Calculated properties

## Al2AsP (P-4m2)
r2SCAN+rVV10 results
G: 48 GPa
Young's modulus: 121 GPa

## MnNiDy2O6 (P2_1/c)
r2SCAN+U results
G: 94 GPa
Young's modulus: 243 GPa

## RbAgTe (P63/mmc)
r2SCAN+rVV10 results
G: 17 GPa
Young's modulus: 42 GPa

## MoNb2O6 (P2/c)
r2SCAN+U results
G: 90 GPa
Young's modulus: 232 GPa

## pyrochlore gadolinium ruthenate
r2SCAN results
G: 92 GPa
Young's modulus: 240 GPa

## Os3Ta (Pm-3m)
r2SCAN results
G: 180 GPa
Young's modulus: 462 GPa

## SnAlAgS4 (I-4)
r2SCAN results
G: 17 GPa
Young's modulus: 43.1 GPa

## Sr3B2S6 (C2/c)
r2SCAN results
G: 22 GPa
Young's modulus: 56 GPa